hybrid DFT (HSE06) predicts that Cl_N in the TiN(001)/a-HfO2/TiN(001) stack (electrode surface layer at interface 1, local coordination 5×Ti, areal concentration 8.6×10¹³ cm⁻²) (remark: one site in one model) has an atoms-in-molecules (AIM) net charge on the chlorine atom of -0.82 e.
DFT (r2SCAN) gives a Cl substitutional on S in cubic ordered ZnSe0.25S0.75 [P-43m] (chemically ordered alloy) a QTAIM charge of the Cl atom with the defect in the +1 charge state of -0.66 e and a QTAIM charge of the Cl atom with the defect in the -1 charge state of -0.69 e.